[r2SCAN meta-GGA] InGaMgO4 in R3m, #160 (remark: doubtful: it includes the strain energy of another functional's geometry): E_f = -2.29 eV atom⁻¹
[DFT (PBE)] ScIn2Al3N6 in P3m1, #156, Zn_{In} defect (site 1 of 2), site fraction 1/6: calculated largest Eg near the Fermi energy = 0.857 eV, calculated energy separation between the highest filled and lowest empty states = 0.000 eV
[r2SCAN+rVV10] rock-salt InN in Fm-3m, (001) surface, 11.6 Å film: density of states within about 0.2 eV of the Fermi energy = 0.107 states/eV per atom
[DFT (PBE)] Ta2AsP in Imm2, #44: density of states within about 0.2 eV of the Fermi energy = 0.140 states/eV per atom, VRH shear modulus G = 106.5 GPa, Hill Young's modulus EH = 269.4 GPa
[PBE+D3(BJ)] MgCdZn2S4 in R3m, #160, Al_{Zn} defect (site 2 of 2), site fraction 1/8 (remark: doubtful: it includes the strain energy of another functional's geometry): ΔE_sub = 0.75 eV
[r2SCAN meta-GGA] (100)-oriented perovskite sodium metaantimonate surface in Pnma, #62, film thickness 5.5 Å: E_vac − E_CBM = 4.54 eV
[r2SCAN meta-GGA] VSnSe4 in P2/m, sheet, 1 layer (remark: doubtful): maximum local spin moment = 1.317 Bohr magnetons
[DFT (PBE)] altaite (lead monotelluride), (110)-oriented surface, film thickness 13.7 Å (remark: doubtful: it includes the strain energy of another functional's geometry): specific surface energy = 0.30 J/m^2
[r2SCAN meta-GGA] InAlAsP in P3m1, #156, neutral P_{i} defect, 36-atom host supercell: cell spin magnetic moment = 1.001 Bohr magnetons, maximum local spin moment = 0.218 Bohr magnetons
[r2SCAN meta-GGA] GeSb2Se4, Bi_{Sb} defect (site 2 of 2) in a sheet, site fraction 1/8 (remark: doubtful): E_vac − E_CBM = 5.58 eV
[DFT-LDA] Ge6Te5S, sheet: E_vac − E_CBM = 3.57 eV
[DFT (PBEsol)] (111)-oriented bcc indium metal surface, film thickness 4.3 Å: mean distance to the closest neighbouring atom = 3.229 Å, height difference between the highest and lowest nuclei in the film = 3.387 Å, min. internuclear distance = 3.181 Å
[DFT (PBE)] ZrTiVN3 in P3m1, (11-20) surface, 7.6 Å film: density of states within about 0.2 eV of the Fermi energy = 0.568 states/eV per atom
[PET-MAD-S 1.6 (machine-learned potential)] Zr3TiO8 in I-42m, #121: atomic volume = 11.1 Å³/atom
[DFT (PBEsol)] (001)-oriented Fe2Mn surface in I4/mmm, #139, film thickness 10.6 Å (remark: doubtful): mean distance to the closest neighbouring atom = 2.425 Å, height difference between the highest and lowest nuclei in the film = 8.741 Å, min. internuclear distance = 2.424 Å
[PBE+D3(BJ)] (0001)-oriented beta-trisilicon tetranitride surface, film thickness 7.3 Å: E_vac − E_CBM = 3.93 eV [measured: Si3N4 (amorphous): electron affinity = 2.1 eV]